First-principles data

Formula  Space group  Case  Method  Remark  Result
hydroxylated hexagonal La2O3(0001), with 10.0 OH per nm²  -  reaction O-H* + TaCl5 → O-TaCl4* + HCl (first ligand exchange), 1.20 nm² cell  r2SCAN+rVV10  the saddle covers only a later part of the step; the saddle may be that of another motion  H-Cl distance at the transition state (a bond that the reaction forms) 1.29 Å; Ta-O distance at the transition state (a bond that the reaction forms) 1.74 Å; O-H distance at the transition state (a bond that the reaction breaks) 2.53 Å; Ta-Cl distance at the transition state (a bond that the reaction breaks) 5.38 Å; lower bound on the transition state's imaginary frequency 246 cm-1
bare a-Al2O3  -  etch step *AlCl + HCl(g) → *AlCl-Cl + H (on 1 Cl) (HCl splitting its H-Cl bond; once the site has reacted with 1 HCl), site Al initially bonded to O (1.71 Å), O (1.79 Å), O (1.82 Å) and Cl (2.11 Å), 1.11 nm² cell  RPBE//r2SCAN+rVV10  not checked against measurements; one patch of a glass that a learned potential made; other bonds change too  energy of the same dissociation (from the separated reactants to its lowest product found, which may be bonded otherwise than in the equation) -0.41 eV
a-Ga-Zn-O (cation ratio Ga:Zn = 2:1)  -  Zn atom (bonded to 4 O; 3.75 Å from the defect) at an O vacancy (charge 0; the missing O was bonded to 2 Ga and 1 Zn; nearest metals Ga at 1.5 Å, Ga at 1.6 Å, Zn at 2.4 Å, Zn at 3.1 Å and Ga at 3.2 Å)  DFT (r2SCAN)  such values missed their lab check; a learned potential made the glass  quadrupole coupling C_Q of ⁶⁷Zn -23.8 MHz; field-gradient asymmetry η 0.85
outward F diffusion at W(100)  -  F areal density 1.2 nm⁻², from the energetically preferred site 2.15–4.3 Å below the surface to that in the top 2.15 Å  r2SCAN+rVV10 on rescaled rev-vdW-DF2 geometries  not checked against measurements  overall barrier (without zero-point energy) 0.06 eV
acetone adsorbed on bare monoclinic ZrO2(-111)  -  coverage 0.75 per nm², intact  r2SCAN+rVV10  a bond of the surface opens  adsorption energy (negative if bound) -1.64 eV
the aqueous cleavage of the Si-N bond of Si(OH)3-NHSiH3 (a cluster model of silicon nitride) by HF  -  6 further explicit waters, etchant at 1 mol/L, associative path  ωB97M-V/C-PCM//B3LYP-D4  this method missed its lab check; the change with temperature is unreliable; ωB97M-V's Si-N barriers are far below those from measured etch rates  log10 of the Eyring rate per bond in s⁻¹ (80 °C, 1 mol/L of etchant) 3.6
gaseous SbCl3(py)  -  name: trichloro(pyridine)antimony  binary-encounter-Bethe (BEB) theory on Hartree-Fock orbitals with an ωB97M-V threshold  not checked against measurements  total electron-impact ionization cross section at 70 eV 24.9 Å²; total electron-impact ionization cross section at 100 eV 24.1 Å²; total electron-impact ionization cross section at 200 eV 18.8 Å²; total electron-impact ionization cross section at 500 eV 10.9 Å²; total electron-impact ionization cross section at 1000 eV 6.54 Å²
amorphous In-Zn oxide (In:Zn = 1:1)  -  O atom (bonded to 4 In at 2.08 to 2.44 Å), defect-free, quenched sample 7  LAK on r2SCAN geometries  such values missed their lab check; a learned potential made the glass  quadrupole coupling C_Q of ¹⁷O -1.98 MHz
GaAl7N8  Cm  interstitial Ag, an ordered alloy  G0W0@r2SCAN + r2SCAN relaxation energies  a lower state may be missing; less sure for a partly filled d or f shell; the host's gap may be too narrow; not converged with the cell's size; not checked against measurements  transition level above valence band (+1/-1) 4.71 eV
amorphous Ga2O3  -  Ga atom (bonded to 4 O; 3.11 Å from the defect) at interstitial H (charge +1; as a hydroxyl; nearest metals Ga at 2.4 Å, Ga at 2.7 Å, Ga at 3.1 Å, Ga at 3.3 Å and Ga at 3.3 Å)  DFT (r2SCAN)  not checked against measurements; a learned potential made the glass; without the cell's charged background, about 0.2 eV higher per unit of positive charge; with the core hole its sign may differ  initial-state Ga 1s binding-energy shift (relative to its element's mean in the defect-free film) -0.14 eV; initial-state Ga 1s binding-energy shift (relative to the same atom without the defect) 0.09 eV
CH2-bridged OSG (SiCOH) with CH2 at 25% of the bridging sites (modeled as Si32C16O48H32)  -  reaction Si-O + H2S → Si-SH + H-O of one molecule with one Si-O bond, at the bond with the most stable TS found  r2SCAN+rVV10  barely checked against measurements; the glass is a bond-switching model; probably about 0.2 eV too low, to judge by coupled cluster on molecules  activation barrier (from the molecule's lowest state beside the bond) 1.59 eV
zinc-blende gallium arsenide  -  N-H pair (N_As–H_i), charge 0, C3v symmetry, atom: the defect's N, with 1 H and 3 Ga as neighbours  DFT (r2SCAN)  -  on-site force constant (stiffest axis, with all other atoms held) 36.0 eV/Å²; on-site force constant (middle axis, with all other atoms held) 11.6 eV/Å²; on-site force constant (softest axis, with all other atoms held) 11.6 eV/Å²
reaction Ir(C2H4)2(acac)(g) + 1.528 B2H6(g) → Ir(s) + 1/2 Hacac(g) + 11/6 CH3CHCH2(g) + CO(g) + 55/18 BH3(g)  -  Hacac: acetylacetone (enol), acac: acetylacetonate  RPBE//rev-vdW-DF2  this method missed its lab check, putting depositions too far uphill  electronic reaction energy 2.63 eV; reaction free energy with each gas at 1 bar (200 °C) -0.82 eV; reaction free energy with each gas at 1 bar (300 °C) -1.45 eV; reaction free energy with each gas at 1 bar (400 °C) -2.07 eV
N-for-O substitution at the (010)-plane 180° ferroelectric domain wall in o-phase (Pca2_1) ZrO2  -  tetragonal mode in phase across the wall, in-register polar layers, -1 charge state, defect position (0.25, 0.25, 0.25) in nonpolar parent cell units, O site of coordination number 4, one defect every 54 Å² of wall  PBEsol on r2SCAN+rVV10 geometries  not checked against measurements; uncorrected for its images' field, which can attract the wall  binding energy to the wall (positive if they attract) -0.002 eV; size of its energy difference between the two domains 0.002 eV
surface reaction RhH(PF3)2(ads) + H(ads) → Rh(PF3)2(ads) + H2(ads) on Al/Rh-terminated RhAl(110)  -  -  optB88-vdW//rev-vdW-DF2  the same calculation in rev-vdW-DF2 missed its lab check; only an estimate, as no saddle converged  activation barrier from the separately adsorbed reactants 0.31 eV
Nb solute atom at the Σ3 (112) symmetric tilt grain boundary about [1-10] in fcc Cu  -  solute coverage of one atom per 0.63 nm²  DFT (r2SCAN)  not checked against measurements  free-surface segregation energy from a substitutional site in bulk Cu (negative if bound) (solute left where the cleavage finds it) 0.05 eV
interstitial O near the interface of ZrO2/SiO2 on Si(001)  -  0.2 Å into the amorphous SiO2 from interface 3, the second interface of SiO2 with ZrO2, bonded to 1 O + 2 Zr at charge 0, bonded to 2 Zr at charge -2, Fermi level at the VBM of Si, against O2 molecules  DFT (r2SCAN)  one site in one model; the defect moves or rebonds away from this site; not converged with the cell's size; its depth differs with its charge; not checked against measurements  formation energy (charge -1) 0.08 eV; formation energy (charge -2) -1.42 eV
loss of CH3 from adsorbed Al(CH3)2Cl, giving Al(CH3)Cl* and CH3*, on Al-terminated Al3Ta(110) already carrying 3.6 N(CH3)2 per nm²  -  periodic surface cell of 1.4 square nanometres  optB88-vdW//rev-vdW-DF2  the same calculation in rev-vdW-DF2 missed its lab check on clean surfaces' barriers; the layer rearranges into a higher form than its reference, and a lower one may exist  activation barrier from the adsorbed reactant 0.54 eV; energy of the transition state relative to the gas-phase reactant -0.17 eV
I_ad on Pt(111)  -  -  rev-vdW-DF2  this method missed its lab check on binding energies  harmonic free energy of adsorption at 10 Pa (200 °C) -1.97 eV; harmonic free energy of adsorption at 10 Pa (300 °C) -1.76 eV; harmonic free energy of adsorption at 10 Pa (400 °C) -1.55 eV
AlAs (F-43m) with Si on 6.25% of the As sites (1.4×10²¹ cm⁻³)  -  periodic array of neutral dopants, at the undoped r2SCAN lattice  DFT (r2SCAN)  not checked against measurements  mean linear lattice strain if the cell were freed 0.073 %; linear lattice strain per dopant density 0.54 Å³; calculated change in the band gap from the dopants' lattice strain alone 0.003 eV
diffusion of the pair of substitutional B and a vacancy on Si sites along the (131) twin boundary in C54 TiSi2  -  with a the shortest axis and c the longest  DFT (r2SCAN)  not checked against measurements  migration barrier (along [10-1]) 1.60 eV; migration barrier (in the plane, perpendicular to [10-1]) 1.68 eV; migration barrier in the easiest direction minus the bulk's 0.63 eV; migration barrier in the easiest direction minus the bulk's, plus the segregation energy -1.03 eV
single W adatom on Ta(110) with 0.25 ML Bi substituted into the top layer  -  -  r2SCAN+rVV10  this method missed its lab check on metal adatoms; a lower site may have been missed; the added element's arrangement is assumed; one such structure, met by chance  adsorption energy from the free atom, once it has entered or rearranged the surface -8.869 eV
GaSe homobilayer, both layers in the same orientation, stacked AbbA AbbA  -  under a normal load of 8 GPa, stacking sequence read from the bottom, uppercase = anion  rev-vdW-DF2  not checked against measurements; sensitive to the choice of valence shells  energy (enthalpy) relative to AbbA BccB stacking 470.51 meV per unit cell; interlayer spacing between the facing atomic planes 3.209 Å
Si–Cl bond cleavage by F⁻ in Si(SiH3)3–Cl (a cluster model of halogen-etched silicon) in aqueous solution  -  1 explicit waters beyond the reactants, c(etchant) = 1 mol/L, associative  DLPNO-CCSD(T)/CBS//B3LYP-D4 plus ωB97M-V/SMD solvation  this method missed its lab check; the change with temperature is unreliable; rough, as its top isn't a saddle; with so few waters the barrier may be far off  log10 of the Eyring rate per bond in s⁻¹ (80 °C, 1 mol/L of etchant) 7.7